We ran MACE-MPA-0 (machine-learned potential) on CoPt2Cu3 (Cmcm) and found that its enthalpy of formation is -0.05 eV per atom.

We ran DFT-r2SCAN on CsCl-type SrTe (Pm-3m) and found that its enthalpy of formation is -1.77 eV per atom.

When Ca10MgCd (I4/mmm) is calculated with MACE-MPA-0 (machine-learned potential), the enthalpy of formation is -0.08 eV per atom.

When FeRh3AlGa (I4/mmm) is calculated with DFT-HSE06, the enthalpy of formation is -0.95 eV per atom.

We ran DFT-r2SCAN on TaRhRu2 (I-4m2) and found that its enthalpy of formation is -0.29 eV per atom.

When Sr2GeS4 (P21/m) is calculated with DFT (LDA) (remark: doubtful: it includes the strain energy of another functional's geometry), the enthalpy of formation is -1.53 eV per atom.

When ordered Sn0.2Ge0.7Si0.1 (Imm2) is calculated with DFT-PBEsol, the enthalpy of formation is 0.04 eV per atom.

We ran DFT-PBEsol on ordered Hg0.5Cd0.5S (Cm) and found that its enthalpy of formation is -0.42 eV per atom.

We ran DFT (LDA) on Mg3SOSe (Cc) (remark: doubtful: it includes the strain energy of another functional's geometry) and found that its enthalpy of formation is -1.78 eV per atom.

We ran DFT-PBEsol on BiAlO3 (Cm) and found that its enthalpy of formation is -2.15 eV per atom.

When CoPdSi4 (R-3m) is calculated with DFT-r2SCAN, the enthalpy of formation is -0.30 eV per atom.

When ZrSn3Se8 (P2/m) is calculated with rVV10, the enthalpy of formation is -0.53 eV per atom.

We ran PET-MAD-S 1.6 (machine-learned potential) on InGa3N4 (R3m) and found that its enthalpy of formation is -0.47 eV per atom.

We ran DFT-r2SCAN on ordered AlP0.75Sb0.25 (I-42m) and found that its enthalpy of formation is -0.58 eV per atom.

We ran DFT-r2SCAN on LiAg2La3O6 (C2/m) and found that its enthalpy of formation is -2.55 eV per atom.

When PdPtGe (P63mc) is calculated with MS1, the enthalpy of formation is -0.54 eV per atom.